* Al$_2$In$_2$Sc$_3$N$_7$ (space group R$\bar{3}$m, No. 166), (0001)-plane biaxial strain: -1%: PET-OMat-S (machine-learned potential) strain energy per atom 3.336 meV/atom, average of the two in-plane principal stresses (tension taken as positive) -4.894 GPa